Computed values

Compound; Space group; Case; Functional; Result
WCo2Ni; I4/mmm, no. 139; -; DFT (LDA); density of states within about 0.4 eV of the Fermi level 1.123 states/eV per atom
Ca2LaIn9; P4/mmm, no. 123; mercury-on-indium substitution (HgIn) (site 4 of 4), 1 in 18; DFT-r2SCAN; density of states within about 0.4 eV of the Fermi level 0.469 states/eV per atom
In4BiSb3S8; R-3m, no. 166; -; AM05; density of states within about 0.4 eV of the Fermi level 0.171 states/eV per atom
Ti3Cu6Al; Amm2, no. 38; cobalt-on-copper substitution (CoCu) (site 6 of 6), 16.7% Co; DFT (LDA); "density of states within about 0.4 eV of the Fermi level 0.700 states/eV per atom; net spin moment of the cell 0.000 μB; largest spin moment on one atom 0.000 μB"
Ti8N4O; P-4m2, no. 115; neutral missing titanium atom (VTi) (next to 1 N and 2 O), 26-atom cell; revTPSS; density of states within about 0.4 eV of the Fermi level 0.591 states/eV per atom
TiTe; P4/nmm; -; HSE06+D3(BJ); density of states within about 0.4 eV of the Fermi level 0.493 states/eV per atom
Y2Pt4InGa3; P-4m2; neutral In-on-Pt antisite (site 2 of 3), 30-atom cell; DFT-r2SCAN; density of states within about 0.4 eV of the Fermi level 0.499 states/eV per atom
Pt3Pd2Zn4; P-3m1, no. 164; neutral missing palladium atom (VPd), 36-atom cell; DFT-r2SCAN; density of states within about 0.4 eV of the Fermi level 0.297 states/eV per atom
AgCu2I4; I-4, no. 82; neutral missing copper atom (VCu) (site 2 of 2), 35-atom cell; r²SCAN+rVV10; density of states within about 0.4 eV of the Fermi level 0.802 states/eV per atom
Sc3Co2In4; P-6, no. 174; -; SOGGA11; "density of states within about 0.4 eV of the Fermi level 0.627 states/eV per atom; spin polarisation near the Fermi level -10.98 %; largest spin moment on one atom 0.503 μB"
Y7RuI12; R-3, no. 148; zirconium-on-yttrium substitution (ZrY) (6-fold site), 1 in 14; DFT-r2SCAN; "density of states within about 0.4 eV of the Fermi level 0.387 states/eV per atom; largest spin moment on one atom 1.532 μB"
Ti4AlC3; P63/mmc; Hf substituting for Ti (3-fold site), 12.5% Hf; DFT-PBEsol; density of states within about 0.4 eV of the Fermi level 0.278 states/eV per atom